Simulation summary

- TaWSiGe (No. 25), superlattice with a 1 + 1 repeat: r²SCAN volume 16 Å³ per atom